First-principles data

ZrSeS (Pnma); r²SCAN+D3; magnetization M 0.00 μB/atom
SrMn3O4 (Pm-3m); DFT (r2SCAN); V/N 12.5 Å3/atom
PdSeO4 (C2/c); DFT (r2SCAN); crystal density 4.50 g/cc; cohesive energy Ec 3.55 eV/atom
CaCo2As2 (I4/mmm), transition: Curie; PBE linear response; Curie-Weiss temperature from linear response 275 K; magnon bandwidth from linear-response theory 353 meV; spin-wave stiffness D from linear response 386 meV Å²
thallium cadmium triiodide (Cmcm); r²SCAN+rVV10; magnetization M 0.00 μB/atom
Lu3Zn2P3S2 (R3m); r²SCAN+rVV10; magnetization M 0.00 μB/atom
Mg2AlSbSe5 (P3m1); DFT (r2SCAN); heat of formation -0.99 eV/atom
TlBr (I41md); vdW-DF-cx; heat of formation -0.78 eV/atom [experiment: TlBr (Pm-3m): formation enthalpy -41.2 kcal/mol (298 K)]
CsMnVO4 (F-43m); r²SCAN+U; crystal density 3.27 g/cc; decomposition energy (negative if stable) 31 meV atom⁻¹
holmium oxyhydroxide (R3m); DFT (r2SCAN); heat of formation -2.81 eV/atom
B2SeS (R3m); DFT (r2SCAN); magnetization M 0.00 μB/atom
MnFeO3 (C2); r²SCAN+U; maximum on-site magnetic moment 3.90 Bohr magnetons; saturation magnetization 0.00 T; ferromagnetic stabilization energy relative to the lowest competing magnetic order -135.5 meV per magnetic atom